When the reaction Ir(EtCp)(chd)* + O* → Ir(cyclo[CH2CHCHCHCHCH])(EtCp)* + OH* on Ir(111) precovered with 5.0 O per nm² (1.61 nm² cell, chd: 1,3-cyclohexadiene) is calculated with optB88-vdW//rev-vdW-DF2 (remark: the same calculation in rev-vdW-DF2 missed its lab check on clean surfaces' barriers; an adsorbed state may be short-lived), the activation energy relative to the separately adsorbed reactants is 1.13 eV. When the reaction Ti(N(CH3)2)2Cl2* + H* → Ti(N(CH3)2)2Cl* + HCl* on Si-terminated C49-TiSi2(021) (axes a < c < b) is calculated with RPBE//rev-vdW-DF2, the activation energy relative to the separately adsorbed reactants is 1.46 eV.